Calculated properties

formula & case & method & remark & integrated IR absorption intensity per cell, polarised along the surface normal [km/mol] \\
\hline
Si(100)-2×1 saturated with one NH2 and one H per dimer (NH2 groups aligned on one side of the row) & band of the rock of CH3 bonded to Si (the highest in wavenumber of 3 such; 3 modes per cell) at the reacting site after the step N-H* + SiMe3(NMe2) → N-SiMe3* + HNMe2, in-plane cell area of 1.2 nm² & r2SCAN+rVV10 & not checked against measurements; this method's intensities are noisy on Si and Ge, and weak ones by twofold or more; the product may have lower forms & 38 \\
amorphous SiO2 with 4.1 OH per nm² & band of the bend of OH bonded to Si (mixed with the Si-O stretch of OH bonded to Si; motion of the slab's own bonds; the lower in wavenumber of 2 such; one mode per cell) at the reacting site before the step O-H* + O-SiH3* → (O)2SiH2* + H2 (earlier: SiH3(NiPr2) binds at O-H and loses NiPr2 as HNiPr2), 1.5 nm² cell & r2SCAN+rVV10 & not checked against measurements; one small patch, and a learned potential made the glass & 1.7 \\